cyclo[CH2CH2CH2CH2CHCH]* → cyclo[CH2CH2CH2CHCHCH]* + H* on W(110) was studied in harmonic transition-state theory on rev-vdW-DF2 (remark: this method missed its lab check on barriers), where its lg(k_fwd/s⁻¹) at 200 °C equals 11.7, its lg(k_fwd/s⁻¹) at 300 °C equals 11.9, its lg(k_fwd/s⁻¹) at 400 °C equals 12.1, its log10(k_rev/s⁻¹) at 300 °C, per site at unit coverages equals 6.5 and its log10 of the fraction of gas-phase collisions with the surface that lead to reaction at 300 °C equals 0.0.